Calculated properties

Within HSE06 on r2SCAN geometries, germanium replacing silicon at the Frank partial dislocation bordering an inserted extra plane in Si (Fd$\bar{3}$m, No. 227) (Burgers vector 1/3⟨111⟩, line along ⟨110⟩, fault plane (111), core structure: 5/7 ring, with every atom fourfold, one defect per 15.4 Å of line) (remark: the same calculation in r2SCAN missed its lab check) is found to have a binding energy to the dislocation (positive if they attract, Fermi level 0.19 eV above the valence band) of 0.14 eV and a binding energy to the dislocation (positive if they attract, Fermi level 0.8 eV above the valence band) of 0.14 eV.